* AgIrS2 (P-3m1), on the lattice of NaIrS2: r2SCAN (remark: doubtful) one-third of the trace of the high-frequency dielectric tensor 14.49, static refractive index n(0) averaged over directions 3.806
* rhombohedral BaPH (R3m): PBEsol (remark: doubtful) one-third of the trace of the high-frequency dielectric tensor 7.452, static refractive index n(0) averaged over directions 2.730
* monoclinic dilithium peroxide (LiO) (C2/m): r2SCAN+D3(BJ) one-third of the trace of the high-frequency dielectric tensor 2.679, static refractive index n(0) averaged over directions 1.637
* triclinic RbCdYBrCl5 (P1): PBEsol one-third of the trace of the high-frequency dielectric tensor 2.834, static refractive index n(0) averaged over directions 1.683